First-principles data

## As8S3 (R-3m)
r²SCAN+rVV10 results
K_0: 36 GPa

## monoclinic Cu6Sn5, (010) facet
r2SCAN results
surface energy σ: 0.85 J m⁻²